WTi3Mo2C6 [C2/m], (100) surface, 9.2 Å film by vdW-DF3-opt2 (remark: doubtful: it includes the strain energy of another functional's geometry) -> surface energy 3.35 J/m2
tetragonal NbV<sub>4</sub>W<sub>5</sub> [P4/mmm, no. 123], (110) face, 6.5 Å slab by LDA (remark: doubtful: it includes the strain energy of another functional's geometry) -> surface energy 3.53 J/m2
orthorhombic LiO [Pnma, no. 62], (010) face, 9.8 Å slab by LDA (remark: doubtful: it includes the strain energy of another functional's geometry) -> surface energy 1.01 J/m2
hexagonal TaCrGe [P-62m, no. 189], (10-10) face, 5.8 Å slab by PBEsol -> surface energy 2.71 J/m2
cubic ZrPtZnIn [F-43m, no. 216], (110) face, 6.9 Å slab by SevenNet-l3i5 (machine-learned potential) -> surface energy 0.65 J/m2
hexagonal Sc<sub>2</sub>SnN [P6<sub>3</sub>/mmc, no. 194], (10-10) face, 14.1 Å slab by r2SCAN (remark: doubtful: the cell's symmetry or starting geometry may have kept it from a lower structure) -> surface energy 1.85 J/m2
W5Mo4 [I4/mmm], (101) surface, 11.9 Å film by PET-OMat-S (machine-learned potential) -> surface energy 3.35 J/m2
trigonal SrGaSiH [P3m1, no. 156], (11-20) face, 6.2 Å slab by r2SCAN -> surface energy 0.93 J/m2
LaScO3 [P21/m], (001) surface, 6.4 Å film by SevenNet-l3i5+D3(BJ) (machine-learned potential) -> surface energy 0.79 J/m2
tetragonal Ti<sub>3</sub>MoNi<sub>2</sub> [P4/mmm, no. 123], (110) face, 6.6 Å slab by r²SCAN+rVV10 (remark: doubtful: it includes the strain energy of another functional's geometry) -> surface energy 2.41 J/m2
tetragonal RbKCdO<sub>2</sub> [I4mm, no. 107], (110) face, 5.6 Å slab by PBEsol -> surface energy 0.16 J/m2
orthorhombic WMo<sub>2</sub>Ge<sub>6</sub> [Immm, no. 71], (010) face, 8.2 Å slab by PET-OMat-S (machine-learned potential) -> surface energy 1.28 J/m2
orthorhombic HfZrSn [Pnma, no. 62], (001) face, 13.6 Å slab by HISS+SOC (remark: doubtful: it includes the strain energy of another functional's geometry) -> surface energy 1.89 J/m2
MgMoN2 [P63/mmc], (11-20) surface, 4.3 Å film by PBEsol -> surface energy 3.25 J/m2
hexagonal Y<sub>2</sub>Ni<sub>2</sub>Te [P-6m2, no. 187], (11-20) face, 4.0 Å slab by LDA (remark: doubtful: it includes the strain energy of another functional's geometry) -> surface energy 1.31 J/m2
rhombohedral Ta<sub>4</sub>Mo [R-3m, no. 166], (0001) face, 9.4 Å slab by HSE06 (remark: doubtful: it includes the strain energy of another functional's geometry) -> surface energy 3.60 J/m2